Computed values

Within r2SCAN with a full core hole, an O atom (neighbours Ga at 1.82 Å (which has 4 O), Ga at 1.93 Å (5 O), Zn at 2.01 Å (4 O); 1.91 Å from the defect) at an O vacancy (charge +2; the missing O was bonded to 2 Ga and 1 Zn; nearest metals Zn at 2.1 Å, Ga at 2.1 Å, Ga at 2.5 Å, Ga at 3.1 Å and Ga at 3.7 Å) in Ga-Zn-O in the amorphous phase (Ga:Zn at. ratio 1:1) (1 eV broadening applied, energy calibrant: measured ZnO peak) (remark: such values missed their lab check; a learned potential made the glass; includes a lasting rearrangement of the glass) is found to have a X-ray absorption onset E<sub>onset</sub> at the O K edge (0.25 Mb criterion) of 532.21 eV, a centre of gravity of the oxygen K-edge X-ray absorption spectrum over 528–548 eV of 538.64 eV, an O K-edge XAS peak position (1st of 3 peaks) of 534.6 eV, an O K-edge photoabsorption peak location (no. 2 of 3) of 539.9 eV and an O K-edge absorption peak energy (3rd of 3 peaks) of 542.1 eV.
An O atom (neighbours Zn at 2.06 Å (which has 4 O), Zn at 2.17 Å (5 O), In at 2.22 Å (6 O), In at 2.29 Å (6 O), In at 2.29 Å (6 O)) in amorphous In-Zn oxide (In:Zn = 1:1) (defect-free, quenched sample 6, 1 eV broadening, energy scale calibrated to ZnO's measured peak) was studied in r2SCAN with a full core hole (remark: such values missed their lab check; a learned potential made the glass), where its X-ray absorption onset E<sub>onset</sub> at the O K edge (0.25 Mb criterion) equals 532.16 eV, its centre of gravity of the oxygen K-edge X-ray absorption spectrum over 528–548 eV equals 538.06 eV, its O K-edge XAS peak position (1st of 3 peaks) equals 534.0 eV, its O K-edge photoabsorption peak location (no. 2 of 3) equals 536.0 eV and its O K-edge absorption peak energy (3rd of 3 peaks) equals 539.4 eV.
An O atom (neighbours Ga at 1.92 Å (which has 5 O), Zn at 1.97 Å (3 O), In at 2.30 Å (5 O), In at 2.37 Å (6 O); 3.67 Å from the defect) at an O vacancy (charge +2; the missing O was bonded to 1 In, 1 Ga and 1 Zn; nearest metals Zn at 2.3 Å, Zn at 2.8 Å, Ga at 3.0 Å, Ga at 3.0 Å and In at 3.2 Å) in InGaZnO<sub>4</sub> (amorphous, quench rate = 3 K/ps) (1 eV broadening applied, energy calibrant: measured ZnO peak) was studied in r2SCAN with a full core hole (remark: such values missed their lab check; a learned potential made the glass), where its X-ray absorption onset E<sub>onset</sub> at the O K edge (0.25 Mb criterion) equals 532.20 eV, its centre of gravity of the oxygen K-edge X-ray absorption spectrum over 528–548 eV equals 538.17 eV, its O K-edge XAS peak position (1st of 3 peaks) equals 534.3 eV, its O K-edge photoabsorption peak location (no. 2 of 3) equals 537.6 eV and its O K-edge absorption peak energy (3rd of 3 peaks) equals 545.5 eV.
Within r2SCAN with a full core hole, an O atom (neighbours Ga at 1.84 Å (which has 4 O), Ga at 1.86 Å (4 O), Zn at 2.13 Å (4 O), In at 2.62 Å (6 O)) in amorphous 3:2:1 indium-gallium-zinc oxide (melt-quench model no. 3, without defects, 1 eV smearing, energy calibration from the experimental ZnO peak position) (remark: such values missed their lab check; a learned potential made the glass) is found to have a X-ray absorption onset E<sub>onset</sub> at the O K edge (0.25 Mb criterion) of 532.47 eV, a centre of gravity of the oxygen K-edge X-ray absorption spectrum over 528–548 eV of 538.71 eV, an O K-edge XAS peak position (1st of 3 peaks) of 533.7 eV, an O K-edge photoabsorption peak location (no. 2 of 3) of 536.4 eV and an O K-edge absorption peak energy (3rd of 3 peaks) of 546.1 eV.
Within r2SCAN with a full core hole, an O atom (neighbours Zn at 1.90 Å (which has 4 O), In at 2.05 Å (5 O), In at 2.21 Å (4 O), In at 2.38 Å (6 O); 2.36 Å from the defect) at an O vacancy (charge 0; the missing O was bonded to 3 In; nearest metals In at 1.8 Å, In at 1.9 Å, In at 2.4 Å, Zn at 3.0 Å and In at 3.8 Å) in In-Zn-O in the amorphous phase (In:Zn at. ratio 5:1) (1 eV broadening applied, energy calibrant: measured ZnO peak) (remark: such values missed their lab check; a learned potential made the glass) is found to have a X-ray absorption onset E<sub>onset</sub> at the O K edge (0.25 Mb criterion) of 531.35 eV, a centre of gravity of the oxygen K-edge X-ray absorption spectrum over 528–548 eV of 538.33 eV, an O K-edge XAS peak position (1st of 2 peaks) of 534.6 eV and an O K-edge photoabsorption peak location (no. 2 of 2) of 538.5 eV.
An O atom (neighbours Zn at 1.95 Å (which has 4 O), Zn at 2.02 Å (4 O), Zn at 2.02 Å (4 O), Zn at 2.07 Å (4 O)) in Ga-Zn-O in the amorphous phase (Ga:Zn at. ratio 1:5) (melt-quench model no. 1, without defects, 1 eV smearing, energy calibration from the experimental ZnO peak position) was studied in r2SCAN with half a core hole (remark: such values missed their lab check; a learned potential made the glass), where its X-ray absorption onset E<sub>onset</sub> at the O K edge (0.25 Mb criterion) equals 531.95 eV, its centre of gravity of the oxygen K-edge X-ray absorption spectrum over 528–548 eV equals 538.73 eV, its O K-edge XAS peak position (1st of 2 peaks) equals 537.4 eV and its O K-edge photoabsorption peak location (no. 2 of 2) equals 543.7 eV.
An O atom (neighbours Ga at 1.86 Å (which has 4 O), Ga at 1.87 Å (4 O), Ga at 1.94 Å (5 O)) in In-Ga-O in the amorphous phase (In:Ga at. ratio 1:5) (melt-quench model no. 3, without defects, 1 eV smearing, energy calibration from the experimental ZnO peak position) was studied in LAK with a full core hole on r2SCAN geometries (remark: such values missed their lab check; a learned potential made the glass), where its X-ray absorption onset E<sub>onset</sub> at the O K edge (0.25 Mb criterion) equals 532.74 eV, its centre of gravity of the oxygen K-edge X-ray absorption spectrum over 528–548 eV equals 538.71 eV, its O K-edge XAS peak position (1st of 4 peaks) equals 534.5 eV, its O K-edge photoabsorption peak location (no. 2 of 4) equals 536.2 eV, its O K-edge absorption peak energy (3rd of 4 peaks) equals 538.2 eV and its energy of the 4th of 4 peaks in the oxygen K-edge X-ray absorption spectrum equals 544.0 eV.
An O atom (neighbours Ga at 1.96 Å (which has 5 O), Zn at 1.98 Å (4 O), In at 2.07 Å (5 O), In at 2.48 Å (6 O)) in amorphous 2:3:1 indium-gallium-zinc oxide (melt-quench model no. 2, without defects, 1 eV smearing, energy calibration from the experimental ZnO peak position) was studied in r2SCAN with half a core hole (remark: such values missed their lab check; a learned potential made the glass), where its X-ray absorption onset E<sub>onset</sub> at the O K edge (0.25 Mb criterion) equals 531.45 eV, its centre of gravity of the oxygen K-edge X-ray absorption spectrum over 528–548 eV equals 538.96 eV, its O K-edge XAS peak position (1st of 3 peaks) equals 535.7 eV, its O K-edge photoabsorption peak location (no. 2 of 3) equals 538.3 eV and its O K-edge absorption peak energy (3rd of 3 peaks) equals 545.5 eV.
Within r2SCAN with a full core hole, an O atom (neighbours In at 2.04 Å (which has 5 O), In at 2.11 Å (5 O), In at 2.14 Å (5 O); 2.62 Å from the defect) at an O vacancy (charge +2; the missing O was bonded to 4 In; nearest metals In at 2.1 Å, In at 2.4 Å, In at 2.4 Å, In at 2.7 Å and In at 3.6 Å) in amorphous In-Ga-Zn oxide (In:Ga:Zn = 10:1:1) (1 eV broadening, energy scale calibrated to ZnO's measured peak) (remark: such values missed their lab check; a learned potential made the glass) is found to have a X-ray absorption onset E<sub>onset</sub> at the O K edge (0.25 Mb criterion) of 531.08 eV, a centre of gravity of the oxygen K-edge X-ray absorption spectrum over 528–548 eV of 538.30 eV, an O K-edge XAS peak position (1st of 4 peaks) of 533.9 eV, an O K-edge photoabsorption peak location (no. 2 of 4) of 536.3 eV, an O K-edge absorption peak energy (3rd of 4 peaks) of 539.3 eV and an energy of the 4th of 4 peaks in the oxygen K-edge X-ray absorption spectrum of 543.2 eV.
An O atom (neighbours Ga at 1.90 Å (which has 4 O), Zn at 2.20 Å (4 O), In at 2.24 Å (6 O), In at 2.25 Å (5 O)) in amorphous 1:1:2 indium-gallium-zinc oxide (melt-quench model no. 7, without defects, 1 eV smearing, energy calibration from the experimental ZnO peak position) was studied in LAK with a full core hole on r2SCAN geometries (remark: such values missed their lab check; a learned potential made the glass), where its X-ray absorption onset E<sub>onset</sub> at the O K edge (0.25 Mb criterion) equals 531.99 eV, its centre of gravity of the oxygen K-edge X-ray absorption spectrum over 528–548 eV equals 538.17 eV, its O K-edge XAS peak position (1st of 3 peaks) equals 533.2 eV, its O K-edge photoabsorption peak location (no. 2 of 3) equals 536.8 eV and its O K-edge absorption peak energy (3rd of 3 peaks) equals 542.2 eV.
The mean spectrum of 8 random O atoms in amorphous In-Zn oxide (In:Zn = 2:1) (defect-free, quenched sample 1, 1 eV broadening, energy scale calibrated to ZnO's measured peak) was studied in r2SCAN with a full core hole (remark: such values missed their lab check; a learned potential made the glass), where its X-ray absorption onset E<sub>onset</sub> at the O K edge (0.25 Mb criterion) equals 531.47 eV, its centre of gravity of the oxygen K-edge X-ray absorption spectrum over 528–548 eV equals 538.31 eV and its E<sub>peak</sub> of the O K-edge absorption (single peak) equals 534.4 eV.
Within LAK with a full core hole on r2SCAN geometries, an O atom (neighbours Ga at 1.83 Å (which has 4 O), Zn at 1.95 Å (4 O), In at 2.08 Å (5 O)) in amorphous 3:1:1 indium-gallium-zinc oxide (melt-quench model no. 8, without defects, 1 eV smearing, energy calibration from the experimental ZnO peak position) (remark: such values missed their lab check; a learned potential made the glass) is found to have a X-ray absorption onset E<sub>onset</sub> at the O K edge (0.25 Mb criterion) of 532.03 eV, a centre of gravity of the oxygen K-edge X-ray absorption spectrum over 528–548 eV of 538.68 eV, an O K-edge XAS peak position (1st of 4 peaks) of 533.8 eV, an O K-edge photoabsorption peak location (no. 2 of 4) of 535.5 eV, an O K-edge absorption peak energy (3rd of 4 peaks) of 540.8 eV and an energy of the 4th of 4 peaks in the oxygen K-edge X-ray absorption spectrum of 543.9 eV.
An O atom (of a hydroxyl; neighbours Zn at 2.03 Å (which has 4 O), In at 2.22 Å (5 O), Ga at 2.27 Å (5 O); H at 0.975 Å; 0.98 Å from the defect) at interstitial H (charge +1; as a hydroxyl; nearest metals Zn at 2.2 Å, Zn at 2.4 Å, In at 2.6 Å, Zn at 2.6 Å and Ga at 2.9 Å) in amorphous In-Ga-Zn oxide (In:Ga:Zn = 1:3:2) (1 eV broadening, energy scale calibrated to ZnO's measured peak) was studied in r2SCAN with a full core hole (remark: such values missed their lab check; a learned potential made the glass), where its X-ray absorption onset E<sub>onset</sub> at the O K edge (0.25 Mb criterion) equals 533.37 eV, its centre of gravity of the oxygen K-edge X-ray absorption spectrum over 528–548 eV equals 539.44 eV, its O K-edge XAS peak position (1st of 2 peaks) equals 534.9 eV and its O K-edge photoabsorption peak location (no. 2 of 2) equals 538.7 eV.
An O atom (neighbours Zn at 1.89 Å (which has 3 O), Zn at 1.94 Å (4 O), Zn at 1.98 Å (4 O), Zn at 2.00 Å (4 O); 3.04 Å from the defect) at an O vacancy (charge +2; the missing O was bonded to 1 In and 3 Zn; nearest metals Zn at 2.4 Å, Zn at 2.5 Å, Zn at 2.7 Å, Zn at 3.1 Å and In at 3.1 Å) in In-Zn-O in the amorphous phase (In:Zn at. ratio 1:5) (1 eV broadening applied, energy calibrant: measured ZnO peak) was studied in r2SCAN with half a core hole (remark: such values missed their lab check; a learned potential made the glass; includes a lasting rearrangement of the glass), where its X-ray absorption onset E<sub>onset</sub> at the O K edge (0.25 Mb criterion) equals 531.71 eV, its centre of gravity of the oxygen K-edge X-ray absorption spectrum over 528–548 eV equals 539.04 eV, its O K-edge XAS peak position (1st of 2 peaks) equals 533.6 eV and its O K-edge photoabsorption peak location (no. 2 of 2) equals 537.8 eV.
An O atom (neighbours Zn at 1.97 Å (which has 4 O), Zn at 1.98 Å (4 O), In at 2.10 Å (6 O), In at 2.27 Å (6 O)) in amorphous In-Zn oxide (In:Zn = 1:2) (defect-free, quenched sample 5, 1 eV broadening, energy scale calibrated to ZnO's measured peak) was studied in r2SCAN with half a core hole (remark: such values missed their lab check; a learned potential made the glass), where its X-ray absorption onset E<sub>onset</sub> at the O K edge (0.25 Mb criterion) equals 531.93 eV, its centre of gravity of the oxygen K-edge X-ray absorption spectrum over 528–548 eV equals 538.65 eV, its O K-edge XAS peak position (1st of 2 peaks) equals 533.5 eV and its O K-edge photoabsorption peak location (no. 2 of 2) equals 538.3 eV.
Within r2SCAN with half a core hole, an O atom (neighbours Ga at 1.87 Å (which has 4 O), Ga at 1.91 Å (3 O), Ga at 1.95 Å (5 O); 3.55 Å from the defect) at an O vacancy (charge 0; the missing O was bonded to 4 Ga; nearest metals Ga at 2.0 Å, Ga at 2.1 Å, Ga at 2.3 Å, Ga at 2.3 Å and Ga at 3.1 Å) in am-Ga<sub>2</sub>O<sub>3</sub> (1 eV broadening applied, energy calibrant: measured ZnO peak) (remark: such values missed their lab check; a learned potential made the glass) is found to have a X-ray absorption onset E<sub>onset</sub> at the O K edge (0.25 Mb criterion) of 531.93 eV, a centre of gravity of the oxygen K-edge X-ray absorption spectrum over 528–548 eV of 539.14 eV, an O K-edge XAS peak position (1st of 2 peaks) of 535.7 eV and an O K-edge photoabsorption peak location (no. 2 of 2) of 539.7 eV.
An O atom (neighbours In at 2.06 Å (which has 5 O), In at 2.14 Å (5 O), In at 2.36 Å (6 O), In at 2.42 Å (6 O); 3.62 Å from the defect) at an O vacancy (charge +2; the missing O was bonded to 4 In; nearest metals In at 2.1 Å, In at 2.2 Å, In at 2.4 Å, In at 2.6 Å and In at 3.5 Å) in In-Ga-O in the amorphous phase (In:Ga at. ratio 3:1) (1 eV broadening applied, energy calibrant: measured ZnO peak) was studied in LAK with a full core hole on r2SCAN geometries (remark: such values missed their lab check; a learned potential made the glass; the structure isn't a minimum in HSE06), where its X-ray absorption onset E<sub>onset</sub> at the O K edge (0.25 Mb criterion) equals 531.36 eV, its centre of gravity of the oxygen K-edge X-ray absorption spectrum over 528–548 eV equals 538.10 eV, its O K-edge XAS peak position (1st of 4 peaks) equals 533.1 eV, its O K-edge photoabsorption peak location (no. 2 of 4) equals 536.1 eV, its O K-edge absorption peak energy (3rd of 4 peaks) equals 538.8 eV and its energy of the 4th of 4 peaks in the oxygen K-edge X-ray absorption spectrum equals 545.6 eV.
An O atom (neighbours Ga at 1.76 Å (which has 4 O), Ga at 1.77 Å (4 O)) in In-Ga-O in the amorphous phase (In:Ga at. ratio 1:2) (melt-quench model no. 7, without defects, 1 eV smearing, energy calibration from the experimental ZnO peak position) was studied in r2SCAN with a full core hole (remark: such values missed their lab check; a learned potential made the glass), where its X-ray absorption onset E<sub>onset</sub> at the O K edge (0.25 Mb criterion) equals 531.81 eV, its centre of gravity of the oxygen K-edge X-ray absorption spectrum over 528–548 eV equals 538.55 eV, its O K-edge XAS peak position (1st of 3 peaks) equals 535.4 eV, its O K-edge photoabsorption peak location (no. 2 of 3) equals 541.3 eV and its O K-edge absorption peak energy (3rd of 3 peaks) equals 544.1 eV.
Within LAK with a full core hole on r2SCAN geometries, an O atom (neighbours Ga at 1.84 Å (which has 4 O), Ga at 1.87 Å (4 O), Ga at 2.13 Å (6 O)) in amorphous 1:4:1 indium-gallium-zinc oxide (melt-quench model no. 8, without defects, 1 eV smearing, energy calibration from the experimental ZnO peak position) (remark: such values missed their lab check; a learned potential made the glass) is found to have a X-ray absorption onset E<sub>onset</sub> at the O K edge (0.25 Mb criterion) of 532.28 eV, a centre of gravity of the oxygen K-edge X-ray absorption spectrum over 528–548 eV of 538.69 eV, an O K-edge XAS peak position (1st of 4 peaks) of 534.2 eV, an O K-edge photoabsorption peak location (no. 2 of 4) of 536.9 eV, an O K-edge absorption peak energy (3rd of 4 peaks) of 541.2 eV and an energy of the 4th of 4 peaks in the oxygen K-edge X-ray absorption spectrum of 544.9 eV.
Within r2SCAN with a full core hole, a random O atom in amorphous In-Ga oxide (In:Ga = 1:1) (defect-free) (remark: such values missed their lab check; a learned potential made the glass) is found to have a mean of 64 site-resolved O K-edge NEXAFS onsets (threshold of 0.25 Mb, spectra broadened by 1 eV and calibrated to the experimental peak of ZnO) of 532.10 eV, a photon energy at which the O K-edge absorption cross-section rises to 0.25 Mb (lowest of 64 sites, 1 eV broadening, calibrated on the experimental ZnO peak) of 530.98 eV, a maximum O K-edge absorption onset over 64 sites (cross-section threshold 0.25 Mb, 1 eV broadening, calibrated to the measured ZnO peak) of 533.13 eV, a standard deviation (1σ) of the O K-edge absorption onset over 64 sites of 0.47 eV, an O K-edge XANES onset at 0.25 Mb (mean of the 15 sites with 2 In and 1 Ga nearest neighbours, broadened by 1 eV, energy scale aligned to the measured ZnO peak) of 531.85 eV and an O K-edge XANES onset at 0.25 Mb (mean of the 12 sites with 2 In and 2 Ga nearest neighbours, broadened by 1 eV, energy scale aligned to the measured ZnO peak) of 532.36 eV.
Within r2SCAN with half a core hole, an O atom (neighbours Ga at 1.86 Å (which has 4 O), In at 2.17 Å (5 O), In at 2.22 Å (7 O), In at 2.41 Å (7 O)) in In-Ga-O in the amorphous phase (In:Ga at. ratio 2:1) (melt-quench model no. 4, without defects, 1 eV smearing, energy calibration from the experimental ZnO peak position) (remark: such values missed their lab check; a learned potential made the glass) is found to have a X-ray absorption onset E<sub>onset</sub> at the O K edge (0.25 Mb criterion) of 531.96 eV, a centre of gravity of the oxygen K-edge X-ray absorption spectrum over 528–548 eV of 538.65 eV, an O K-edge XAS peak position (1st of 2 peaks) of 533.6 eV and an O K-edge photoabsorption peak location (no. 2 of 2) of 538.6 eV.
Within LAK with a full core hole on r2SCAN geometries, an O atom (of a hydroxyl; neighbours In at 2.13 Å (which has 5 O), Zn at 2.16 Å (4 O), In at 2.22 Å (5 O); H at 0.976 Å; 0.98 Å from the defect) at interstitial H (charge +1; as a hydroxyl; nearest metals In at 2.6 Å, In at 2.7 Å, Zn at 2.9 Å, In at 3.2 Å and In at 3.3 Å) in amorphous In-Ga-Zn oxide (In:Ga:Zn = 4:2:3) (1 eV broadening, energy scale calibrated to ZnO's measured peak) (remark: such values missed their lab check; a learned potential made the glass) is found to have a X-ray absorption onset E<sub>onset</sub> at the O K edge (0.25 Mb criterion) of 533.45 eV, a centre of gravity of the oxygen K-edge X-ray absorption spectrum over 528–548 eV of 539.43 eV, an O K-edge XAS peak position (1st of 3 peaks) of 535.4 eV, an O K-edge photoabsorption peak location (no. 2 of 3) of 538.4 eV and an O K-edge absorption peak energy (3rd of 3 peaks) of 544.3 eV.
Within r2SCAN with a full core hole, an O atom (neighbours Ga at 2.07 Å (which has 4 O), In at 2.16 Å (4 O), In at 2.18 Å (5 O), Zn at 2.18 Å (5 O); 2.15 Å from the defect) at an O vacancy (charge 0; the missing O was bonded to 2 In and 1 Ga; nearest metals In at 1.6 Å, Ga at 1.7 Å, In at 2.4 Å, Zn at 3.3 Å and In at 3.6 Å) in amorphous In-Ga-Zn oxide (In:Ga:Zn = 5:1:6) (1 eV broadening, energy scale calibrated to ZnO's measured peak) (remark: such values missed their lab check; a learned potential made the glass; it may ionize in a larger cell) is found to have a X-ray absorption onset E<sub>onset</sub> at the O K edge (0.25 Mb criterion) of 531.11 eV, a centre of gravity of the oxygen K-edge X-ray absorption spectrum over 528–548 eV of 538.17 eV, an O K-edge XAS peak position (1st of 3 peaks) of 532.6 eV, an O K-edge photoabsorption peak location (no. 2 of 3) of 541.5 eV and an O K-edge absorption peak energy (3rd of 3 peaks) of 546.3 eV.
An O atom (neighbours Ga at 1.82 Å (which has 4 O), Ga at 1.84 Å (4 O), Zn at 1.97 Å (4 O)) in amorphous 1:3:6 indium-gallium-zinc oxide (melt-quench model no. 6, without defects, 1 eV smearing, energy calibration from the experimental ZnO peak position) was studied in r2SCAN with a full core hole (remark: such values missed their lab check; a learned potential made the glass), where its X-ray absorption onset E<sub>onset</sub> at the O K edge (0.25 Mb criterion) equals 532.95 eV, its centre of gravity of the oxygen K-edge X-ray absorption spectrum over 528–548 eV equals 538.65 eV, its O K-edge XAS peak position (1st of 3 peaks) equals 535.1 eV, its O K-edge photoabsorption peak location (no. 2 of 3) equals 537.7 eV and its O K-edge absorption peak energy (3rd of 3 peaks) equals 544.3 eV.
Within r2SCAN with half a core hole, an O atom (neighbours Zn at 2.02 Å (which has 4 O), Zn at 2.04 Å (4 O), In at 2.12 Å (5 O), Zn at 2.21 Å (5 O); 2.69 Å from the defect) at an O vacancy (charge +2; the missing O was bonded to 2 In and 1 Zn; nearest metals Zn at 2.1 Å, In at 2.2 Å, In at 2.3 Å, In at 3.3 Å and Zn at 3.5 Å) in amorphous 2:1:3 indium-gallium-zinc oxide (1 eV broadening applied, energy calibrant: measured ZnO peak) (remark: such values missed their lab check; a learned potential made the glass) is found to have a X-ray absorption onset E<sub>onset</sub> at the O K edge (0.25 Mb criterion) of 530.97 eV, a centre of gravity of the oxygen K-edge X-ray absorption spectrum over 528–548 eV of 538.51 eV, an O K-edge XAS peak position (1st of 2 peaks) of 533.9 eV and an O K-edge photoabsorption peak location (no. 2 of 2) of 539.9 eV.